Simulation summary

SiH2Cl2 adsorbed on Si-terminated IrSi(011) (axes b < a < c) precovered with 8.9 Cl per nm², 1.57 nm² cell / rev-vdW-DF2 / intramolecular Cl–Si bond length of the adsorbed species 2.06 Å / intramolecular Si–H bond length of the adsorbed species 1.48 Å